{"compound": "amorphous InGaZnO4 (cooled at 270 K/ps)", "system": "Ga atom (bonded to 4 O; 3.26 Å from the defect) at an O vacancy holding one H (charge -1; as H on metal; the missing O was bonded to 1 In, 1 Ga and 1 Zn; nearest metals Zn at 1.5 Å, Ga at 2.0 Å, In at 2.8 Å, In at 3.2 Å and Ga at 3.3 Å)", "method": "r2SCAN meta-GGA", "remark": "not checked against measurements; a learned potential made the glass; it may ionize in a larger cell; metals trap two of the electrons, and in HSE06 such forms are almost never as stable as charge +1; without the cell's charged background, about 0.2 eV higher per unit of positive charge; with the core hole its sign may differ", "initial-state Ga 1s core-level shift (CLS) from the mean Ga binding energy in the defect-free film [eV]": -0.06, "initial-state chemical shift of the Ga 1s XPS binding energy from the same atom's defect-free value [eV]": -0.08}
{"compound": "amorphous Ga2O3", "system": "Ga atom (with a share of the trapped electrons; neighbours O at 1.90, 1.91 and 1.96 Å; nearest metal Ga at 2.49 Å; 1.59 Å from the defect) at an O vacancy holding one H (charge -1; as H on metal; the missing O was bonded to 3 Ga; nearest metals Ga at 1.6 Å, Ga at 1.6 Å, Ga at 2.1 Å, Ga at 3.3 Å and Ga at 3.4 Å)", "method": "r2SCAN meta-GGA", "remark": "not checked against measurements; a learned potential made the glass; metals trap two of the electrons, and in HSE06 such forms are almost never as stable as charge +1; without the cell's charged background, about 0.2 eV higher per unit of positive charge; with the core hole its sign may differ", "initial-state Ga 1s core-level shift (CLS) from the mean Ga binding energy in the defect-free film [eV]": 0.14, "initial-state chemical shift of the Ga 1s XPS binding energy from the same atom's defect-free value [eV]": -0.12}